Computed values

Zn substituting for Al at the Σ5 (310)[001] symmetric tilt grain boundary in L1_2-Al3Sc (substituting on the most compressed Al site, one solute atom per 1.06 nm²) was studied in r²SCAN (remark: not checked against measurements), where its ΔE_seg from a substitutional site in bulk Al3Sc (negative = attractive) equals -0.12 eV.